According to r2SCAN+U, Na2NiO2 [No. 36] has an elastic constant (C44) of 53.9 GPa, an elastic constant (C55) of 6.5 GPa and an elastic constant (C66) of 37.1 GPa.